DFT results

At the SCAN level, MgRh2PdB in P4/mmm, #123 shows a volume of 14 Å³/atom. According to PET-MAD-S 1.6 (machine-learned potential), As2S5 in Fdd2 has a bulk modulus of 6 GPa. According to DFT-PBEsol, Ta4CoSi in I422, #97 (ε = +1.6% along [110], all other strain components zero) (remark: without LO-TO splitting) has a highest zone-center phonon of 423 cm-1. According to rVV10, InBr2I in C2/m, #12 has a lowest optical phonon at the zone centre (negative if imaginary) of 14.28 cm⁻¹.